Compound, Space group, Case, Functional, Result
Ba4SeTe3, No. 65, "neutral V_Ba (next to 2 Se and 4 Te), cell size N_atoms = 32", r2SCAN, average outward displacement of the defect's nearest neighbors 0.106 Å; greatest distance moved by any host atom 0.272 Å
AgCo4MnSe8, No. 216, -, sX-LDA, maximum spin magnetic moment on a single atom 4.553 Bohr magnetons
Mo6S7Br, No. 148, distant dopant pair, HSE06, calculated largest energy gap near the Fermi level 0.992 eV; calculated ε(lowest unoccupied) − ε(highest occupied) 0.000 eV
V3Cr5 (110) surface, No. 123, film 4.0 angstroms in thickness, PBEsol, D(E) averaged from about 0.2 eV below to about 0.2 eV above EF 1.792 states/eV per atom